{"formula": "AlVNb", "sg": "#62", "xc": "r²SCAN", "magnetic moment per atom [μB/atom]": 0.00}
{"formula": "Np₂UCs₃Se₆", "sg": "#12", "xc": "r2SCAN+rVV10", "number of electrons in occupied 5f states per Np atom": 4.2, "Np 5f-band center vs. VBM (occupied states) [eV]": -1.08, "number of electrons in occupied 4p states per Se atom": 4.8, "Se 4p-band center vs. VBM (occupied states) [eV]": -3.23}
{"formula": "AgMo₂O₁₃P₃", "sg": "#14", "xc": "r2SCAN+U", "electron density-of-states effective mass [m_0]": 6.5, "effective DOS N_c (T = 300 K) [per cm³]": 4.2e+20, "E(next same-spin CB) − E(lowest CB) [eV]": 0.00, "energy separation to the opposite-spin conduction band minimum [eV]": 0.10, "hole effective mass [m_0]": 3.7, "hole DOS effective mass [m_0]": 3.6}
{"formula": "Au₅Pt₄", "sg": "#139", "xc": "r²SCAN", "ε_1 at 633 nm": -11, "dielectric loss factor ε″ at 633 nm wavelength": 19}